Calculations on the gas-phase reaction Mg(vinyl)2 → MgH(vinyl) + C2H2 with CCSD(T)//PBE0-D3(BJ) (remark: not checked against measurements) yield a reaction enthalpy at 298 K of 157.4 kJ/mol.
With CCSD(T)//PBE0-D3(BJ), we obtain for the gas-phase reaction AlHF2 → AlHF + F (remark: not checked against measurements) a reaction enthalpy at 298 K of 661.7 kJ/mol.
With ωB97M-V//ωB97X-D3(BJ), we obtain for the exchange reaction In(CH<sub>3</sub>)<sub>3</sub>(g) + SiH<sub>2</sub>I<sub>2</sub>(g) → In(CH<sub>3</sub>)<sub>2</sub>I(g) + SiH<sub>2</sub>ICH<sub>3</sub>(g) (remark: not checked against measurements) a reaction enthalpy at 298 K of -114.2 kJ/mol, a Gibbs energy of reaction at 100 °C and 1 bar of -112.1 kJ/mol, a Gibbs energy of reaction at 200 °C and 1 bar of -111.8 kJ/mol, a Gibbs energy of reaction at 300 °C and 1 bar of -111.6 kJ/mol and a Gibbs energy of reaction at 400 °C and 1 bar of -111.4 kJ/mol.
With ωB97M-V//PBE0-D3(BJ), we obtain for the gas-phase reaction cyclo[C(CHCH2)CHCHCHCHCH] → cyclo[C(CHCH)CHCHCHCHCH] + H (remark: not checked against measurements) a reaction enthalpy at 298 K of 464.6 kJ/mol.
With ωB97M(2)//PBE0-D3(BJ), we obtain for the gas-phase reaction BH2N(CH3)2 → BH2NCH3 + CH3 (remark: not checked against measurements) a reaction enthalpy at 298 K of 383.1 kJ/mol.
With PBE0-D3(BJ), we obtain for the gas-phase reaction SiF3N(CH3)2 → CH3NCH2 + SiHF3 (remark: not checked against measurements) a reaction enthalpy at 298 K of 178.3 kJ/mol and a reaction entropy at 298 K and 1 bar of 159 J/(mol K).
With ωB97M-V//PBE0-D3(BJ), we obtain for the gas-phase reaction CH3N(CH3)CH2CHCH2 → N(CH3)2 + CH2CHCH2 (remark: not checked against measurements) a reaction enthalpy at 298 K of 267.0 kJ/mol.
With ωB97M-V//ωB97X-D3(BJ), we obtain for the gas-phase ligand exchange Ru(EtCp)(dmpd) + Al(CH3)3 → Ru(dmpd)(CH3) + Al(EtCp)(CH3)2 (dmpd: 2,4-dimethylpentadienyl) (remark: not checked against measurements) a reaction enthalpy at 298 K of 246.9 kJ/mol, a Gibbs energy of reaction at 100 °C and 1 bar of 236.4 kJ/mol, a Gibbs energy of reaction at 200 °C and 1 bar of 233.3 kJ/mol, a Gibbs energy of reaction at 300 °C and 1 bar of 230.1 kJ/mol and a Gibbs energy of reaction at 400 °C and 1 bar of 226.9 kJ/mol.
With ωB97M-V//PBE0-D3(BJ), we obtain for the gas-phase reaction TiCl3(NEtMe) → TiHCl3 + MeN=CHMe (remark: not checked against measurements) a reaction enthalpy at 298 K of 208.3 kJ/mol, a Gibbs energy of reaction at 298 K and 1 bar of 159 kJ/mol, a Gibbs energy of reaction at 500 K and 1 bar of 123 kJ/mol and a Gibbs energy of reaction at 700 K and 1 bar of 86 kJ/mol.
With optB88-vdW//PBE0-D3(BJ), we obtain for the gas-phase reaction HCOOH → COOH + H (remark: not checked against measurements) a reaction enthalpy at 298 K of 399.1 kJ/mol.
With CCSD(T)//ωB97X-D3(BJ), we obtain for TiCl<sub>4</sub> + CH<sub>3</sub>OH → Ti(CH<sub>3</sub>O)Cl<sub>3</sub> + HCl (gas-phase protonolysis) (remark: the same calculation in ωB97M-V missed its lab check on transition metals' reaction enthalpies) a reaction enthalpy at 298 K of -20.0 kJ/mol.
Calculations on the gas-phase reaction P(nPr)3 → PH(nPr)2 + propene with r²SCAN-D4//PBE0-D3(BJ) (remark: not checked against measurements) yield a reaction enthalpy at 298 K of 104.1 kJ/mol.
With r²SCAN-D4//ωB97X-D3(BJ), we obtain for the exchange reaction AlH(CH<sub>3</sub>)<sub>2</sub>(g) + SiCl<sub>4</sub>(g) → AlH(CH<sub>3</sub>)Cl(g) + SiCl<sub>3</sub>CH<sub>3</sub>(g) (remark: not checked against measurements) a reaction enthalpy at 298 K of -100.7 kJ/mol.
Calculations on the homogeneous gas reaction in which MoCl<sub>4</sub> oxidatively adds H<sub>2</sub>O to afford MoH(OH)Cl<sub>4</sub> with CCSD(T)//ωB97X-D3(BJ) (remark: the same calculation in ωB97M-V missed its lab check on transition metals' reaction enthalpies) yield a reaction enthalpy at 298 K of 104.4 kJ/mol.
With CCSD(T)//PBE0-D3(BJ), we obtain for the gas-phase reaction Al(C2H5)2I → Al(C2H5)2 + I (remark: not checked against measurements) a reaction enthalpy at 298 K of 366.5 kJ/mol.
Calculations on WOCl<sub>4</sub> + HI → WOCl<sub>3</sub>I + HCl (gas-phase protonolysis) with PBE0-D3(BJ)//ωB97X-D3(BJ) (remark: the same calculation in ωB97M-V missed its lab check on transition metals' reaction enthalpies) yield a reaction enthalpy at 298 K of 5.5 kJ/mol.
Calculations on the gas-phase reaction CH3CH2CCH → CH3CHCCH + H with rev-vdW-DF2//PBE0-D3(BJ) (remark: not checked against measurements) yield a reaction enthalpy at 298 K of 352.0 kJ/mol.
Calculations on the gas-phase reaction MoBr3 → MoBr2 + Br with ωB97M-V//PBE0-D3(BJ) (remark: not checked against measurements) yield a reaction enthalpy at 298 K of 307.6 kJ/mol.
Calculations on the gas-phase ligand exchange TaF5 + Zn(C2H5)2 → Ta(C2H5)F4 + Zn(C2H5)F with r²SCAN-D4//ωB97X-D3(BJ) (remark: not checked against measurements) yield a reaction enthalpy at 298 K of 45.7 kJ/mol.
With CCSD(T)//PBE0-D3(BJ), we obtain for the gas-phase reaction SnH3(OiPr) → SnH2 + iPrOH (remark: not checked against measurements) a reaction enthalpy at 298 K of 90.3 kJ/mol.
Calculations on the gas-phase reaction cyclo[CH(CH2CH3)CH2CH2CH2CH2CH2] → cyclo[C(CH2CH3)CH2CH2CH2CH2CH] + H2 with PBE0-D3(BJ) (remark: not checked against measurements) yield a reaction enthalpy at 298 K of 123.1 kJ/mol and a reaction entropy at 298 K and 1 bar of 126 J/(mol K).
Calculations on the gas-phase abstraction ScCl3 + SiCl3 → ScCl2 + SiCl4 with ωB97M-V//ωB97X-D3(BJ) (remark: this method missed its lab check on transition metals' reaction enthalpies) yield a reaction enthalpy at 298 K of 22.3 kJ/mol, a Gibbs energy of reaction at 100 °C and 1 bar of 33.8 kJ/mol, a Gibbs energy of reaction at 200 °C and 1 bar of 36.9 kJ/mol, a Gibbs energy of reaction at 300 °C and 1 bar of 40.0 kJ/mol and a Gibbs energy of reaction at 400 °C and 1 bar of 43.0 kJ/mol.
With ωB97M-V//PBE0-D3(BJ), we obtain for the gas-phase reaction Mo(NtBu)2(NMe2)2 + HF → Mo(NtBu)2F(NMe2) + HNMe2 (remark: not checked against measurements) a reaction enthalpy at 298 K of -62.2 kJ/mol, a Gibbs energy of reaction at 298 K and 1 bar of -71 kJ/mol, a Gibbs energy of reaction at 500 K and 1 bar of -79 kJ/mol and a Gibbs energy of reaction at 700 K and 1 bar of -87 kJ/mol.
Calculations on the gas-phase reaction MoOCl4 + Si(OSiH3)3 → MoCl4 + Si(O)(OSiH3)3 (second reactant: a molecular model of an E′ centre, which is a threefold Si with an unpaired electron; surface modeled: silica) with PW6B95-D3(BJ)//ωB97X-D3(BJ) (remark: not checked against measurements; the pair has a much lower bound form, so the molecule may stay on the site instead) yield a reaction enthalpy at 298 K of -54.5 kJ/mol.